Computed values

Compound	Symmetry	System	Functional	Remark	Result
AuCu2Sn3	R-3	(11-20) slab, 3.6 Å film	optB88-vdW	-	D(E) averaged from about 0.2 eV below to about 0.2 eV above EF 0.621 states/eV per atom
Y3MnAl3Si2	P-62m	(10-10) slab, 5.9 Å film	r2SCAN meta-GGA	not the ground state	D(E) averaged from about 0.2 eV below to about 0.2 eV above EF 0.447 states/eV per atom; spin polarization ratio near the Fermi energy -40.00 %; largest atomic spin magnetic moment 3.242 μ_B
Nb2Pd	Fmmm	(100) slab, 7.2 Å film	vdW-DF2	-	D(E) averaged from about 0.2 eV below to about 0.2 eV above EF 1.045 states/eV per atom
Ti5WZn2	I4/mmm	(100) surface, 11.3 Å film	r2SCAN+SOC	-	D(E) averaged from about 0.2 eV below to about 0.2 eV above EF 1.347 states/eV per atom
Y2PtSi	Amm2	(010) slab, 7.9 Å film	DFT (PBEsol)	-	D(E) averaged from about 0.2 eV below to about 0.2 eV above EF 0.858 states/eV per atom
TiIr2In	P4/mmm	(110) slab, 8.4 Å film	r2SCAN meta-GGA	-	D(E) averaged from about 0.2 eV below to about 0.2 eV above EF 0.633 states/eV per atom
TiNbMo2N4	P-6m2	(11-20) slab, 7.1 Å film	DFT (PBEsol)	-	D(E) averaged from about 0.2 eV below to about 0.2 eV above EF 0.596 states/eV per atom
SrCaAuAl	Amm2	-	BLYP	-	D(E) averaged from about 0.2 eV below to about 0.2 eV above EF 0.844 states/eV per atom; mean Fermi velocity ⟨vF⟩ 3.905 10⁵ m/s
Co3GaAl2	P4/mmm	-	DFT (PBEsol)	-	D(E) averaged from about 0.2 eV below to about 0.2 eV above EF 0.556 states/eV per atom; G_Hill 109.1 GPa; Young's modulus (Voigt–Reuss–Hill average) 276.2 GPa; elastic tensor component C11 291.7 GPa; elastic tensor component C12 150.8 GPa; elastic tensor component C13 147.5 GPa
Cu2Sb3	R-3c	(10-11) slab, 14.0 Å film	DFT-LDA	-	D(E) averaged from about 0.2 eV below to about 0.2 eV above EF 0.427 states/eV per atom
AsTe2	P-3m1	(10-10) surface, 14.3 Å film	HSE06 hybrid DFT	doubtful	D(E) averaged from about 0.2 eV below to about 0.2 eV above EF 0.446 states/eV per atom
Tb2B2C3	Cmmm	(100) surface, 5.0 Å film	DFT (PBEsol)	-	D(E) averaged from about 0.2 eV below to about 0.2 eV above EF 2.192 states/eV per atom; spin polarization ratio near the Fermi energy -80.04 %; largest atomic spin magnetic moment 5.895 μ_B
MgNi2In4	R-3m	(10-11) slab, 7.4 Å film	DFT-LDA	doubtful	D(E) averaged from about 0.2 eV below to about 0.2 eV above EF 0.581 states/eV per atom
ScPdAg	Cmcm	(010) surface, 13.7 Å film	r2SCAN meta-GGA	-	D(E) averaged from about 0.2 eV below to about 0.2 eV above EF 0.670 states/eV per atom
Y2NiGe6	Amm2	-	HSE06 hybrid DFT	-	D(E) averaged from about 0.2 eV below to about 0.2 eV above EF 0.206 states/eV per atom
HfZrMoZn	F-43m	-	optB88-vdW	-	D(E) averaged from about 0.2 eV below to about 0.2 eV above EF 0.873 states/eV per atom; mean Fermi velocity ⟨vF⟩ 3.847 10⁵ m/s
iridium trioxide	R-3c	(11-20) slab, 12.0 Å film	r2SCAN meta-GGA	-	D(E) averaged from about 0.2 eV below to about 0.2 eV above EF 0.492 states/eV per atom
YAgCuIn	F-43m	-	HSE06 hybrid DFT	-	D(E) averaged from about 0.2 eV below to about 0.2 eV above EF 0.273 states/eV per atom; mean Fermi velocity ⟨vF⟩ 8.285 10⁵ m/s
Pd2NiAu	R-3m	(11-20) surface, 5.5 Å film	DFT (PBEsol)	-	D(E) averaged from about 0.2 eV below to about 0.2 eV above EF 1.430 states/eV per atom; spin polarization ratio near the Fermi energy -70.67 %; largest atomic spin magnetic moment 1.002 μ_B
InSnSb	R3m	(11-20) surface, 8.5 Å film	mBEEF	-	D(E) averaged from about 0.2 eV below to about 0.2 eV above EF 0.280 states/eV per atom
MgPd2Cu	Fm-3m	(110) surface, 6.4 Å film	HSE06 hybrid DFT	-	D(E) averaged from about 0.2 eV below to about 0.2 eV above EF 0.210 states/eV per atom
copper peroxide	R-3m	atomically thin sheet, 2 layers	DFT-LDA	-	D(E) averaged from about 0.2 eV below to about 0.2 eV above EF 1.202 states/eV per atom
ordered Hf0.8Zr0.2Co	P4/mmm	-	HSE06 hybrid DFT	doubtful	D(E) averaged from about 0.2 eV below to about 0.2 eV above EF 0.300 states/eV per atom; largest atomic spin magnetic moment 1.638 μ_B
LaIr2PdAl4	R-3m	-	HSE06 hybrid DFT	-	D(E) averaged from about 0.2 eV below to about 0.2 eV above EF 0.311 states/eV per atom
ZrCuAl	P-62m	(10-10) slab, 5.7 Å film	r2SCAN+D3(BJ)-ATM	-	D(E) averaged from about 0.2 eV below to about 0.2 eV above EF 1.040 states/eV per atom
chromium nitride	I4/m	(110) slab, 15.9 Å film	DFT-LDA	-	D(E) averaged from about 0.2 eV below to about 0.2 eV above EF 0.896 states/eV per atom
Nb2W6Mo3	C2/m	(110) slab, 8.8 Å film	r2SCAN+SOC	-	D(E) averaged from about 0.2 eV below to about 0.2 eV above EF 0.768 states/eV per atom
ordered Sr0.5Ca0.5F	R-3m	(11-20) slab, 12.3 Å film	DFT-LDA	-	D(E) averaged from about 0.2 eV below to about 0.2 eV above EF 0.282 states/eV per atom
La4YSn3	I4/mcm	(101) slab, 11.1 Å film	r2SCAN meta-GGA	-	D(E) averaged from about 0.2 eV below to about 0.2 eV above EF 1.005 states/eV per atom
CuZn8	I4/mmm	-	rMS-RPBEl	-	D(E) averaged from about 0.2 eV below to about 0.2 eV above EF 0.319 states/eV per atom
Ca7Pd2Au2	Imm2	(010) surface, 7.6 Å film	r2SCAN meta-GGA	-	D(E) averaged from about 0.2 eV below to about 0.2 eV above EF 0.731 states/eV per atom
Ag4Al3	I4/mmm	(001) slab, 13.9 Å film	BLYP	-	D(E) averaged from about 0.2 eV below to about 0.2 eV above EF 0.477 states/eV per atom